Computed values

Si2N2O (space group Cmc2_1)
functional: B3LYP+D3(BJ)
calculated energy gap: 6.77 eV

BiSb3S3Te3 (space group Cm), sheet, 1 layer
functional: r2SCAN+D3(BJ)
energy of cleavage: 0.30 J/m^2

SbNi2AlO6 (space group R3)
functional: PBE
unit-cell parameter a: 5.097 Å
c-axis lattice parameter: 13.66 Å

Sb3AsSe3 (space group R3m), S(As) center, 1 in 4
functional: PBEsol
energy of substitution: 1.25 eV